Calculated properties

* Cl* on Ni-precovered, Al/Ni-terminated NiAl(110) (22.4 Ni*/nm²), slab cell with a surface area of 0.94 nm²: rev-vdW-DF2 (remark: the surface itself rearranges; the layer rearranges into a lower form than its reference) adsorbate net charge from Bader charge analysis -0.47 e, adsorption-induced work function shift Δφ 0.12 eV, top harmonic vibrational frequency of the adsorbed species 260 cm^-1
* trigonal Ni2Al3 [P-3m1], vacancy-mediated Be diffusion, at a Ni lattice site with a paired Ni vacancy, rich limits bounded by the pure elements or by spontaneously forming vacancies, no competing compounds included: optB86b-vdW on r²SCAN geometries (remark: the same calculation in r2SCAN missed its lab check; the whole cell distorts, so it may depend on the cell's size; an upper bound; diffusion in real samples may be far faster) Q with thermal equilibrium vacancies (Ni-rich limit) 4.34 eV, Q with thermal equilibrium vacancies (Al-rich limit) 2.80 eV
* α-cristobalite SiO2(101) surface with 4.9 single silanols/nm², etch step (*O)3SiF + HCl(g) + NH3(g) → (*O)2SiClF + *OH + NH3(g) (HCl breaking the Si-O back bond, with NH3 as the proton's relay), A_cell = 1.63 nm²: HSE06-D3(BJ)//r²SCAN+rVV10 with a CCSD(T) cluster correction (remark: r2SCAN+rVV10 missed its lab check on barriers; a better way to the gas may need less; a higher saddle may lie on the way; a proton is already shared or passed in the adsorbed state; the saddle covers only a later part of the step) largest forward energy span between any two states of the reaction profile, including desorption 2.64 eV
* a-In-Ga-O (cation ratio In:Ga = 3:1), O atom (bonded to 1 In and 2 Ga; 3.20 Å from the defect) at interstitial H (charge +1; as a hydroxyl; nearest metals In at 2.6 Å, In at 2.6 Å, In at 2.6 Å, In at 2.8 Å and In at 3.2 Å): HSE06 on r²SCAN geometries (remark: such values missed their lab check; a learned potential made the glass; includes a lasting rearrangement of the glass) ¹⁷O quadrupole coupling constant (C_Q) 5.45 MHz
* Si(110) surface capped with one H per outermost atom and then modified by adding HCl at an areal density of 4.8 nm⁻², recoil ejection of H from the surface, 1.25 nm² slab at 0 K, H launched along the outward normal from 0.81 Å below the top atom, 1 bond to substrate Si: r²SCAN+rVV10 on r²SCAN geometries (remark: the same calculation in r2SCAN missed its lab check on differences between elements' cohesive energies) energy to remove a neutral H atom to infinity without relaxation 3.81 eV
* amorphous 5:1:3 indium-gallium-zinc oxide, O atom (neighbours Zn at 1.92 Å (which has 5 O), In at 2.12 Å (5 O), Zn at 2.13 Å (4 O), In at 2.17 Å (6 O); 2.51 Å from the defect) at interstitial H (charge -1; as H on metal; nearest metals Zn at 1.7 Å, In at 1.9 Å, In at 2.7 Å, In at 3.3 Å and Ga at 3.3 Å): r²SCAN (remark: not checked against measurements; a learned potential made the glass; usually not the lowest form at this charge; without the cell's charged background, about 0.2 eV higher per unit of positive charge; with the core hole its sign may differ) O 1s XPS binding energy shift (initial-state approximation) referenced to the mean of all O sites in the defect-free film -0.51 eV, change in the atom's initial-state O 1s binding energy on introducing the defect -0.75 eV
* ZrC [Fm-3m], Fe migration by the vacancy mechanism, on Zr's site, paired with a vacancy of Zr: r²SCAN (remark: not checked against measurements) solute–vacancy binding energy (positive = attractive) 1.87 eV
* polar orthorhombic Hf0.5Zr0.5O2 (space group Pca2₁), in-plane lattice fixed to the polar phase's (101) plane at -1% biaxial strain, most stable orientation of this phase, one Hf16Zr16O64 special quasirandom structure: r²SCAN+rVV10 volume per cation 33.11 Å3, average in-plane stress (positive = tensile, negative = compressive) -4.1 GPa
* wurtzite AlN [P6_3mc], Ti-Hf pair (TiAl–HfAl), charge +1, spin 1/2, about Cs symmetry, nucleus: Al with 4 N at 1.88 to 1.93 Å, 2.99 Å from the atom with the most spin: DD-PBE0 on HSE06 geometries (remark: the isotropic part lacks core polarization) isotropic ²⁷Al HFCC 23.6 MHz, ²⁷Al anisotropic hyperfine constant b (A∥ = a + 2b) 1.08 MHz
* monoclinic ZrO2, vacancy-La pair (VO–LaZr), charge +2, spin 1/2, on the O site with 3 Zr at a mean 2.09 Å, about C1 symmetry, nucleus: Zr with 7 O at 2.07 to 2.22 Å, 4.37 Å from the atom with the most spin: PBEsol on HSE06 geometries (remark: the isotropic part lacks core polarization) ⁹¹Zr dipolar hyperfine term T (A∥ = a_iso + 2T) -1.06 MHz
* the aqueous cleavage of the Si-N bond of Si(OH)3-NHSiH3 (a cluster model of silicon nitride) by F⁻, 4 further explicit waters, etchant at 1 mol/L, an alternative to the lowest path found, associative path: PBE0-D3(BJ)/SMD//B3LYP-D4 (remark: this method missed its lab check; ωB97M-V's Si-N barriers are far below those from measured etch rates) Gibbs free energy barrier at 25 °C (largest rise from the reactants or any preceding minimum) 57.0 kJ mol⁻¹
* NbP [I41md], free-standing 1.09 nm thick (112) film, 10 atomic layers, unlike faces with the top one Nb-terminated, with 3.4 Cl atoms/nm² adsorbed in an ordered layer on the top face, 300 K, current along [1-10]: PBEsol + non-self-consistent spin-orbit coupling on rescaled r²SCAN geometries (remark: not checked against measurements; functionals differ widely on its moments) width-normalised ballistic conductance for a chemical potential shift of -0.2 eV 1.71 G₀/nm, width-normalised ballistic conductance for a chemical potential shift of -0.1 eV 2.24 G₀/nm, width-normalised ballistic conductance for a chemical potential shift of +0.1 eV 3.49 G₀/nm, width-normalised ballistic conductance for a chemical potential shift of +0.2 eV 3.76 G₀/nm